Relaxed structures from a DFT study of SiHCl2 adsorbed on Si-terminated NbSi2(10-12) precovered with 5.2 I per nm²

They can include metastable forms and reference structures, such as a clean host or a free molecule. Learned potentials proposed many of the starting structures, and made any amorphous part.

A slab (Cl2HI8Nb27Si61), relaxed in rev-vdW-DF2 with the first 45 atoms held:
99
Lattice="14.3393 0 0 -4.658 10.7008 0 0 0 25" pbc="T T F"
Si 10.837 1.617 6
Si 6.56 2.243 6.037
Si -0.275 5.184 6
Si 9.787 5.81 6.037
Si 2.952 8.751 6
Si -1.325 9.377 6.037
Si 13.782 0.504 6.487
Si 2.67 4.071 6.487
Si 5.897 7.638 6.487
Nb 8.364 0.541 6.881
Si 4.105 1.081 6.863
Nb 11.592 4.108 6.881
Si 7.332 4.648 6.863
Nb 0.479 7.674 6.881
Si 10.559 8.215 6.863
Nb 0.284 2.986 7.313
Nb 3.511 6.553 7.313
Nb 6.738 10.12 7.313
Nb 1.702 0.082 7.744
Nb 4.929 3.648 7.744
Nb 8.156 7.215 7.744
Si 9.119 3.031 7.763
Si -1.993 6.598 7.763
Si 1.234 10.165 7.763
Si 12.238 1.901 8.138
Si 1.126 5.468 8.138
Si 4.353 9.035 8.138
Si 6.803 2.023 8.588
Si 2.526 2.649 8.626
Si 10.03 5.59 8.588
Si 5.753 6.216 8.626
Si -1.082 9.157 8.588
Si 8.981 9.783 8.626
Si 9.748 0.911 9.076
Si -1.364 4.478 9.076
Si 1.863 8.045 9.076
Nb 4.331 0.947 9.47
Si 0.071 1.487 9.451
Nb 7.558 4.514 9.47
Si 3.298 5.054 9.451
Nb 10.785 8.081 9.47
Si 6.525 8.621 9.451
Nb 10.589 3.393 9.901
Nb -0.523 6.96 9.901
Nb 2.704 10.526 9.901
Nb 12.017 0.493 10.296
Si 5.089 3.43 10.322
Nb 0.898 4.066 10.281
Si 8.336 7.01 10.339
Nb 4.121 7.635 10.279
Si -2.794 10.571 10.318
Si 8.224 2.295 10.702
Si 11.441 5.866 10.714
Si 0.332 9.428 10.698
Si 12.834 3.057 11.148
Si 1.725 6.634 11.144
Si 4.956 10.204 11.145
Si 2.688 2.415 11.232
Si 5.9 5.97 11.217
Si 9.16 9.559 11.317
Si 5.733 1.312 11.744
Si 8.954 4.874 11.763
Si -2.175 8.46 11.758
Nb 0.292 1.389 11.994
Nb 3.499 4.955 11.996
Nb 6.724 8.516 11.997
Si 10.476 1.846 12.174
Si -0.639 5.416 12.179
Si 2.585 8.982 12.175
Nb 3.344 0.211 12.417
Nb 6.572 3.764 12.429
Nb 9.779 7.319 12.489
Nb 8.001 0.805 12.83
Nb 11.231 4.366 12.838
Nb 0.111 7.951 12.825
Si 12.281 0.349 12.929
Si 1.175 3.93 12.899
Si 4.378 7.474 12.897
Si 4.213 2.749 13.103
Si 7.391 6.306 13.082
Si -3.647 9.9 13.231
Si 8.908 3.099 13.505
Si -2.212 6.682 13.494
Si 1.022 10.25 13.504
Si -1.058 2.957 13.723
Si 2.096 6.458 13.733
Si 5.29 9.959 13.732
I 3.174 1.521 15.103
I 6.381 5.045 15.105
Cl 9.384 7.421 15.313
Si 9.725 9.539 15.331
I 6.919 0.472 15.548
I -1.022 7.679 15.52
H 8.356 10.11 15.457
I 10.193 3.892 15.56
I -0.565 2.535 16.186
I 2.528 5.854 16.164
I 5.658 9.264 16.163
Cl -3.637 9.849 17.136

A slab (Cl2HI8Nb27Si61), relaxed in rev-vdW-DF2 with the first 45 atoms held:
99
Lattice="14.3393 0 0 -4.658 10.7008 0 0 0 25" pbc="T T F"
Si 10.837 1.617 6
Si 6.56 2.243 6.037
Si -0.275 5.184 6
Si 9.787 5.81 6.037
Si 2.952 8.751 6
Si -1.325 9.377 6.037
Si 13.782 0.504 6.487
Si 2.67 4.071 6.487
Si 5.897 7.638 6.487
Nb 8.364 0.541 6.881
Si 4.105 1.081 6.863
Nb 11.592 4.108 6.881
Si 7.332 4.648 6.863
Nb 0.479 7.674 6.881
Si 10.559 8.215 6.863
Nb 0.284 2.986 7.313
Nb 3.511 6.553 7.313
Nb 6.738 10.12 7.313
Nb 1.702 0.082 7.744
Nb 4.929 3.648 7.744
Nb 8.156 7.215 7.744
Si 9.119 3.031 7.763
Si -1.993 6.598 7.763
Si 1.234 10.165 7.763
Si 12.238 1.901 8.138
Si 1.126 5.468 8.138
Si 4.353 9.035 8.138
Si 6.803 2.023 8.588
Si 2.526 2.649 8.626
Si 10.03 5.59 8.588
Si 5.753 6.216 8.626
Si -1.082 9.157 8.588
Si 8.981 9.783 8.626
Si 9.748 0.911 9.076
Si -1.364 4.478 9.076
Si 1.863 8.045 9.076
Nb 4.331 0.947 9.47
Si 0.071 1.487 9.451
Nb 7.558 4.514 9.47
Si 3.298 5.054 9.451
Nb 10.785 8.081 9.47
Si 6.525 8.621 9.451
Nb 10.589 3.393 9.901
Nb -0.523 6.96 9.901
Nb 2.704 10.526 9.901
Nb 12.009 0.498 10.275
Si 5.092 3.431 10.328
Nb 0.901 4.073 10.295
Si 8.319 6.999 10.323
Nb 4.124 7.636 10.29
Si -2.792 10.565 10.327
Si 8.223 2.296 10.703
Si 11.453 5.862 10.704
Si 0.34 9.433 10.702
Si 12.842 3.073 11.148
Si 4.952 10.201 11.145
Si 2.687 2.414 11.25
Si 5.909 5.974 11.238
Si 1.727 6.64 11.166
Si 9.144 9.545 11.233
Si 8.965 4.875 11.747
Si 5.733 1.31 11.753
Si -2.155 8.447 11.751
Nb 0.271 1.382 11.992
Nb 3.503 4.952 11.996
Nb 6.727 8.519 11.995
Si 10.482 1.852 12.178
Si -0.637 5.427 12.187
Si 2.584 8.989 12.179
Nb 3.348 0.207 12.441
Nb 6.584 3.771 12.433
Nb 9.803 7.339 12.432
Nb 8.008 0.817 12.838
Nb 11.233 4.379 12.84
Nb 0.116 7.959 12.836
Si 12.268 0.328 12.887
Si 1.145 3.919 12.931
Si 4.377 7.492 12.915
Si 4.215 2.759 13.121
Si 7.446 6.321 13.096
Si -3.676 9.887 13.111
Si 8.921 3.114 13.514
Si -2.206 6.684 13.515
Si 1.03 10.252 13.524
Si -1.198 2.777 13.727
Si 2.14 6.477 13.745
Si 5.327 10.007 13.734
I 3.138 1.5 15.119
I 6.448 5.069 15.118
I 9.594 8.63 15.097
I 6.931 0.516 15.548
I 10.164 4.042 15.56
I -0.994 7.629 15.553
Si 2.512 6.003 16.046
I 13.366 1.81 16.087
I 5.755 9.324 16.15
H 3.844 5.455 16.415
Cl 1.14 4.591 16.696
Cl 2.284 7.708 17.213

A slab (Cl2HI8Nb27Si61), relaxed in rev-vdW-DF2 with the first 45 atoms held:
99
Lattice="14.3393 0 0 -4.658 10.7008 0 0 0 25" pbc="T T F"
Si 10.837 1.617 6
Si 6.56 2.243 6.037
Si -0.275 5.184 6
Si 9.787 5.81 6.037
Si 2.952 8.751 6
Si -1.325 9.377 6.037
Si 13.782 0.504 6.487
Si 2.67 4.071 6.487
Si 5.897 7.638 6.487
Nb 8.364 0.541 6.881
Si 4.105 1.081 6.863
Nb 11.592 4.108 6.881
Si 7.332 4.648 6.863
Nb 0.479 7.674 6.881
Si 10.559 8.215 6.863
Nb 0.284 2.986 7.313
Nb 3.511 6.553 7.313
Nb 6.738 10.12 7.313
Nb 1.702 0.082 7.744
Nb 4.929 3.648 7.744
Nb 8.156 7.215 7.744
Si 9.119 3.031 7.763
Si -1.993 6.598 7.763
Si 1.234 10.165 7.763
Si 12.238 1.901 8.138
Si 1.126 5.468 8.138
Si 4.353 9.035 8.138
Si 6.803 2.023 8.588
Si 2.526 2.649 8.626
Si 10.03 5.59 8.588
Si 5.753 6.216 8.626
Si -1.082 9.157 8.588
Si 8.981 9.783 8.626
Si 9.748 0.911 9.076
Si -1.364 4.478 9.076
Si 1.863 8.045 9.076
Nb 4.331 0.947 9.47
Si 0.071 1.487 9.451
Nb 7.558 4.514 9.47
Si 3.298 5.054 9.451
Nb 10.785 8.081 9.47
Si 6.525 8.621 9.451
Nb 10.589 3.393 9.901
Nb -0.523 6.96 9.901
Nb 2.704 10.526 9.901
Nb 12.013 0.506 10.295
Si 5.092 3.433 10.323
Nb 0.897 4.069 10.29
Si 8.32 6.998 10.326
Nb 4.124 7.632 10.275
Si -2.793 10.565 10.328
Si 8.226 2.294 10.704
Si 11.453 5.866 10.702
Si 0.338 9.43 10.703
Si 1.725 6.634 11.145
Si 4.957 10.207 11.148
Si 2.682 2.408 11.238
Si 12.839 3.073 11.166
Si 5.916 5.978 11.233
Si 9.141 9.548 11.25
Si 5.738 1.308 11.747
Si 8.957 4.88 11.751
Si -2.152 8.444 11.752
Nb 0.276 1.386 11.996
Nb 3.5 4.952 11.995
Nb 6.725 8.516 11.992
Si 10.475 1.86 12.187
Si -0.643 5.423 12.179
Si 2.597 8.985 12.178
Nb 3.357 0.203 12.433
Nb 6.576 3.772 12.432
Nb 9.803 7.341 12.441
Nb 8.006 0.812 12.84
Nb 11.229 4.392 12.835
Nb 0.123 7.95 12.838
Si 12.257 0.351 12.93
Si 1.149 3.924 12.914
Si 4.383 7.461 12.887
Si 4.219 2.754 13.096
Si 7.436 6.32 13.11
Si -3.67 9.892 13.121
Si 8.907 3.117 13.515
Si -2.197 6.685 13.524
Si 1.036 10.248 13.514
Si -1.086 2.91 13.745
Si 2.098 6.438 13.734
Si 5.257 9.911 13.727
I 3.222 1.5 15.117
I 6.368 5.062 15.097
I 9.591 8.633 15.119
I -0.955 7.65 15.548
I 6.938 0.474 15.56
I 10.119 4.061 15.554
Si -0.716 2.436 16.047
I 5.482 8.944 16.088
I 2.526 5.755 16.15
H 0.619 1.893 16.413
Cl 12.254 1.021 16.695
Cl -0.948 4.138 17.218

A slab (I8Nb27Si60), relaxed in rev-vdW-DF2 with the first 45 atoms held:
95
Lattice="14.3393 0 0 -4.658 10.7008 0 0 0 25" pbc="T T F"
Si 10.837 1.617 6
Si 6.56 2.243 6.037
Si -0.275 5.184 6
Si 9.787 5.81 6.037
Si 2.952 8.751 6
Si -1.325 9.377 6.037
Si 13.782 0.504 6.487
Si 2.67 4.071 6.487
Si 5.897 7.638 6.487
Nb 8.364 0.541 6.881
Si 4.105 1.081 6.863
Nb 11.592 4.108 6.881
Si 7.332 4.648 6.863
Nb 0.479 7.674 6.881
Si 10.559 8.215 6.863
Nb 0.284 2.986 7.313
Nb 3.511 6.553 7.313
Nb 6.738 10.12 7.313
Nb 1.702 0.082 7.744
Nb 4.929 3.648 7.744
Nb 8.156 7.215 7.744
Si 9.119 3.031 7.763
Si -1.993 6.598 7.763
Si 1.234 10.165 7.763
Si 12.238 1.901 8.138
Si 1.126 5.468 8.138
Si 4.353 9.035 8.138
Si 6.803 2.023 8.588
Si 2.526 2.649 8.626
Si 10.03 5.59 8.588
Si 5.753 6.216 8.626
Si -1.082 9.157 8.588
Si 8.981 9.783 8.626
Si 9.748 0.911 9.076
Si -1.364 4.478 9.076
Si 1.863 8.045 9.076
Nb 4.331 0.947 9.47
Si 0.071 1.487 9.451
Nb 7.558 4.514 9.47
Si 3.298 5.054 9.451
Nb 10.785 8.081 9.47
Si 6.525 8.621 9.451
Nb 10.589 3.393 9.901
Nb -0.523 6.96 9.901
Nb 2.704 10.526 9.901
Nb 12.012 0.502 10.288
Si 5.098 3.433 10.322
Nb 0.896 4.061 10.281
Si 8.32 7 10.326
Nb 4.13 7.639 10.285
Si -2.79 10.568 10.323
Si 8.225 2.299 10.704
Si 11.448 5.864 10.706
Si 0.34 9.426 10.707
Si 12.837 3.067 11.147
Si 1.719 6.616 11.123
Si 4.954 10.206 11.148
Si 2.686 2.413 11.24
Si 5.913 5.977 11.237
Si 9.142 9.545 11.241
Si 5.74 1.31 11.743
Si 8.963 4.877 11.749
Si -2.16 8.446 11.743
Nb 0.277 1.388 11.993
Nb 3.506 4.948 11.999
Nb 6.73 8.522 11.992
Si 10.475 1.857 12.177
Si -0.63 5.427 12.181
Si 2.603 8.995 12.183
Nb 3.351 0.209 12.438
Nb 6.58 3.773 12.434
Nb 9.801 7.341 12.442
Nb 8.007 0.816 12.838
Nb 11.232 4.379 12.84
Si 12.272 0.358 12.909
Si 1.137 3.881 12.91
Si 4.41 7.504 12.907
Nb 0.1 7.964 12.866
Si 4.231 2.748 13.1
Si 7.436 6.319 13.111
Si -3.668 9.894 13.112
Si 8.909 3.118 13.513
Si 2.053 6.446 13.527
Si -2.207 6.672 13.515
Si 1.03 10.263 13.514
Si -1.145 2.849 13.735
Si 5.359 10.039 13.733
I 3.171 1.52 15.118
I 6.354 5.074 15.125
I 9.605 8.661 15.11
I 6.942 0.473 15.56
I 10.15 4.03 15.559
I -0.986 7.606 15.587
I -0.68 2.257 16.176
I 5.785 9.399 16.168
